First-principles data

Zn<sub>4</sub>S<sub>3</sub>Te in P3m1 was studied in Stillinger-Weber (force field), where its shear modulus (VRH average) equals 35.87 GPa, its Young's modulus E in the Hill approximation equals 96.79 GPa, its elastic stiffness constant C<sub>11</sub> equals 188.2 GPa, its elastic stiffness constant C<sub>12</sub> equals 96.95 GPa, its elastic stiffness constant C<sub>13</sub> equals 71.56 GPa and its elastic stiffness constant C<sub>33</sub> equals 131.6 GPa.